{"formula": "Sr-åkermanite (strontium magnesium disilicate)", "xc": "r2SCAN+rVV10", "magnetic moment [μB/atom]": 0.00}
{"formula": "hexagonal Hf₂N₂Te", "sg": "P6₃/mmc", "xc": "HSE06", "density [g/cm³]": 10.48, "energy above competing phases [meV/atom]": -31}
{"formula": "cubic AgGa₃Te₅", "sg": "P2₁3", "xc": "r2SCAN+rVV10", "volume [Å³/atom]": 29.9}
{"formula": "SrMgGe", "sg": "P4/nmm", "xc": "r2SCAN", "density [g/cm³]": 3.91, "energy above competing phases [meV/atom]": -88, "cohesive energy [eV/atom]": 3.10, "states at Fermi level [per eV per atom]": 0.02}
{"formula": "W2TeSe3", "sg": "P63/mmc", "xc": "r2SCAN+rVV10", "formation energy [eV/atom]": -0.46}
{"formula": "tetragonal SrGa₂Te₄", "sg": "I422", "xc": "G0W0@r2SCAN (with r2SCAN's spin-orbit coupling added)", "computed least direct gap by G0W0 with spin-orbit coupling [eV]": 1.62, "computed excess of the least direct gap over the band gap by G0W0 with spin-orbit coupling [eV]": 0.58}
{"formula": "hexagonal Pt₃In₂", "sg": "P6₃/mmc", "xc": "r2SCAN", "magnetic moment [μB/atom]": 0.00}
{"formula": "monoclinic Pd₅Tl₃(31-3) surface", "sg": "C2/c", "xc": "r2SCAN", "surface energy [J/m2]": 0.98}
{"formula": "tetragonal LiY₄ZnSi₂", "sg": "I4/mcm", "xc": "r2SCAN", "formation energy [eV/atom]": -0.56}
{"formula": "tetragonal SrAgGa₆", "sg": "P4/mmm", "xc": "r2SCAN", "formation energy [eV/atom]": -0.29}
{"formula": "MgAlBO4", "sg": "P1", "xc": "r2SCAN", "formation energy [eV/atom]": -3.01}
{"formula": "rhombohedral Mg₃Sc₂Al₈Te₈S₁₀", "sg": "R-3m", "xc": "r2SCAN", "shear modulus [GPa]": 14, "Young's modulus [GPa]": 35}